CaAuLi3 [I4mm, no. 107] was studied in MACE-MPA-0 (machine-learned potential), where its shear modulus (Hill average) equals 9.90 GPa, its Young's modulus (Hill average) equals 25.67 GPa, its elastic constant C11 equals 35.21 GPa, its elastic constant C12 equals 25.42 GPa, its elastic constant C13 equals 14.24 GPa and its elastic constant C33 equals 22.55 GPa.

Within MACE-MPA-0 (machine-learned potential), LaNiRuGe2 [I-4m2, no. 119] is found to have a shear modulus (Hill average) of 43.71 GPa, a Young's modulus (Hill average) of 112.5 GPa, an elastic constant C11 of 144.9 GPa, an elastic constant C12 of 45.31 GPa, an elastic constant C13 of 73.70 GPa and an elastic constant C33 of 114.3 GPa.

Ni5PtCu10 [Cmmm, no. 65] was studied in MACE-MPA-0 (machine-learned potential), where its shear modulus (Hill average) equals 58.84 GPa, its Young's modulus (Hill average) equals 156.3 GPa, its Poisson's ratio (Hill average) equals 0.328, its longitudinal speed of sound in a polycrystal equals 4.852 km/s, its transverse speed of sound in a polycrystal equals 2.453 km/s and its elastic Debye temperature equals 358.3 K.

cubic double perovskite Sr2AlNbO6 was studied in PBEsol, where its shear modulus (Hill average) equals 113.0 GPa, its Young's modulus (Hill average) equals 280.4 GPa, its elastic constant C11 equals 317.9 GPa, its elastic constant C12 equals 112.0 GPa and its elastic constant C44 equals 120.2 GPa.

Gd2Ni8GaGe [Immm, no. 71] was studied in PET-OMat-S (machine-learned potential), where its shear modulus (Hill average) equals 60.50 GPa, its Young's modulus (Hill average) equals 157.8 GPa, its Poisson's ratio (Hill average) equals 0.304, its longitudinal speed of sound in a polycrystal equals 4.885 km/s, its transverse speed of sound in a polycrystal equals 2.591 km/s and its elastic Debye temperature equals 355.8 K.

CoPt3Ni12 [P4/mmm, no. 123] was studied in EAM (force field), where its shear modulus (Hill average) equals 72.28 GPa, its Young's modulus (Hill average) equals 193.8 GPa, its elastic constant C11 equals 257.7 GPa, its elastic constant C12 equals 176.1 GPa, its elastic constant C13 equals 175.6 GPa and its elastic constant C33 equals 251.3 GPa.

ScV2Ga4 [I4/mmm, no. 139] was studied in MACE-MPA-0 (machine-learned potential), where its shear modulus (Hill average) equals 64.54 GPa, its Young's modulus (Hill average) equals 164.3 GPa, its elastic constant C11 equals 200.3 GPa, its elastic constant C12 equals 120.3 GPa, its elastic constant C13 equals 64.27 GPa and its elastic constant C33 equals 194.7 GPa.

Within MACE-MPA-0 (machine-learned potential), Ta2Ti3C2N3 [P3m1] is found to have a shear modulus (Hill average) of 76.47 GPa, a Young's modulus (Hill average) of 209.7 GPa, an elastic constant C11 of 486.5 GPa, an elastic constant C12 of 181.4 GPa, an elastic constant C13 of 128.1 GPa and an elastic constant C33 of 600.0 GPa.

Within SevenNet-0 (machine-learned potential), AcFeO6Br [P312, no. 149] is found to have a shear modulus (Hill average) of 43.20 GPa, a Young's modulus (Hill average) of 113.2 GPa, an elastic constant C11 of 185.0 GPa, an elastic constant C12 of 87.66 GPa, an elastic constant C13 of 57.73 GPa and an elastic constant C33 of 135.5 GPa.

Within SG4, SrPbTe2 [P4/mmm, no. 123] (constrained to the CaPbTe2 lattice) is found to have a shear modulus (Hill average) of 23.62 GPa, a Young's modulus (Hill average) of 61.82 GPa, an elastic constant C11 of 89.99 GPa, an elastic constant C12 of 63.02 GPa and an elastic constant C13 of 10.78 GPa.

MoRhCo [P2_1/m, no. 11] was studied in MACE-MPA-0 (machine-learned potential), where its shear modulus (Hill average) equals 116.0 GPa, its Young's modulus (Hill average) equals 302.1 GPa, its Poisson's ratio (Hill average) equals 0.302, its longitudinal speed of sound in a polycrystal equals 6.180 km/s, its transverse speed of sound in a polycrystal equals 3.294 km/s and its elastic Debye temperature equals 461.9 K.

ScIn2YN4 [Pmm2, no. 25] was studied in MACE-MPA-0 (machine-learned potential), where its shear modulus (Hill average) equals 35.38 GPa, its Young's modulus (Hill average) equals 95.66 GPa, its Poisson's ratio (Hill average) equals 0.352, its longitudinal speed of sound in a polycrystal equals 5.399 km/s, its transverse speed of sound in a polycrystal equals 2.582 km/s and its elastic Debye temperature equals 340.2 K.